Compound, Space group, System, Functional, Remark, ΔE_f relative to the most stable Si site (Cu-rich limit set by E_f = 0 for a native defect) [eV], ΔE_f relative to the most stable Si site (Al-rich limit set by E_f = 0 for a native defect) [eV], "Formation energy relative to the most stable Si site, at the midpoint of the chemical potential range [eV]"
CuAl, C2/m, "Si on the Al site, the 4i Al site whose nearest neighbor is Cu at 2.43 Å, cell with β = 125°", GGA-PBEsol, not checked against measurements, 0.13, 0.29, 0.13